Al2Ir2Sr (I4/mmm)
functional: r²SCAN
magnitude of the Ir quadrupole coupling constant: 151 MHz
highest-frequency Ir NQR line: 75.5 MHz
principal EFG component V_zz at the Al site: -0.10 ×10²¹ V/m²
magnitude of the Al quadrupole coupling constant: 0.338 MHz
highest-frequency Al NQR line: 0.102 MHz

AuBi2F12 (P-1)
functional: r2SCAN+rVV10
magnitude of the Au quadrupole coupling constant: 319 MHz
highest-frequency Au NQR line: 160 MHz

Ca2InIrN (P4/mmm)
functional: r²SCAN
magnitude of the Ir quadrupole coupling constant: 768 MHz
highest-frequency Ir NQR line: 384 MHz

Ca2IrIn8 (P4/mmm)
functional: r²SCAN
magnitude of the Ir quadrupole coupling constant: 27.5 MHz
highest-frequency Ir NQR line: 13.7 MHz

SrIrO3 (C2/c)
functional: r²SCAN
magnitude of the Ir quadrupole coupling constant: 142 MHz
highest-frequency Ir NQR line: 71.4 MHz

Al3Cu2IrZr3 (P-62m)
functional: r²SCAN
magnitude of the Ir quadrupole coupling constant: 267 MHz
highest-frequency Ir NQR line: 133 MHz

Au2LaSi (Cmcm)
functional: r²SCAN
magnitude of the Au quadrupole coupling constant: 168 MHz
highest-frequency Au NQR line: 87.5 MHz

pyrochlore Ir2Lu2O7
functional: r²SCAN
magnitude of the Ir quadrupole coupling constant: 187 MHz
highest-frequency Ir NQR line: 93.4 MHz

Sr2Pd3AuAl4 (P-4m2)
functional: r²SCAN
magnitude of the Au quadrupole coupling constant: 229 MHz
highest-frequency Au NQR line: 115 MHz

CsF6Hg (C2/m)
functional: r²SCAN
magnitude of the Hg quadrupole coupling constant: 253 MHz
highest-frequency Hg NQR line: 126 MHz

Cu2HgGeTe3S (Cm)
functional: r2SCAN+rVV10
magnitude of the Hg quadrupole coupling constant: 80.5 MHz
highest-frequency Hg NQR line: 44.6 MHz
EFG asymmetry parameter η at the Ge site: 0.19

Li3Mg2O6Os (C2/m)
functional: r²SCAN
magnitude of the Os quadrupole coupling constant: 66.2 MHz
highest-frequency Os NQR line: 34.1 MHz